Crystal, Case, Functional, Remark, NQCC C_Q for ¹⁷O [MHz]
InGaZnO₄ in a low-density amorphous state at 5.53 g/cm³, "O atom (bonded to 1 In, 1 Ga and 1 Zn; 3.73 Å from the defect) at interstitial H (charge +1; as a hydroxyl; nearest metals Zn at 2.3 Å, Ga at 2.5 Å, In at 2.6 Å, Zn at 2.8 Å and In at 2.9 Å)", LAK on r²SCAN geometries, such values missed their lab check; a learned potential made the glass, 4.79